{"compound": "La2MnFeSi2", "space_group": "P-4m2", "method": "PBE", "remark": "doubtful: it includes the strain energy of another functional's geometry", "mixing enthalpy with respect to P4/nmm LaFeSi and P4/nmm LaMnSi [meV per atom]": 13.54}